DFT results

Compound	Case	Method	Remark	Estimated outward kinetic energy Ek retained by HfF₃(OH) after ejection by a recoil of 17.62 eV [eV]	Estimated outward kinetic energy Ek retained by HfF₃(OH) after ejection by a recoil of 29.37 eV [eV]
fluorinated monoclinic HfO2(001), with 7.6 bridging F per nm², then modified (added HF: 0.9 per nm²)	recoil ejection of HfF from the surface, kick along the outward normal to the group HfF as a whole, which has 4 Hf-O and 2 Hf-F bonds to the surface and whose Hf lies 1.74 Å below the highest atom, 1.06 nm² cell at 0 K	r2SCAN molecular dynamics	not checked against measurements	6.46	17.48